Calculated properties

FeCo7 (P-6m2) by MEAM (force field) -> bulk modulus K 205 GPa